When an O atom (bonded to 1 In and 2 Ga; 2.72 Å from the defect) at an O vacancy holding one H (charge -1; as H on metal; the missing O was bonded to 2 Ga and 1 Zn; nearest metals Zn at 1.7 Å, Ga at 1.7 Å, Ga at 2.9 Å, Ga at 3.5 Å and In at 3.8 Å) in InGaZnO4 (amorphous, low density, 4.75 g/cm³) is calculated with HSE06 on r2SCAN geometries (remark: such values missed their lab check; a learned potential made the glass; metals trap two of the electrons, and in HSE06 such forms are almost never as stable as charge +1), the quadrupole coupling C_Q of ¹⁷O is 5.27 MHz.